Compound, System, Functional, net Hirshfeld charge on the Si atom [e], Hirshfeld charge per F atom [e]
gaseous SiF3⁺, "singlet, cation of: silicon trifluoride", ωB97X-D3(BJ), 1.15, -0.05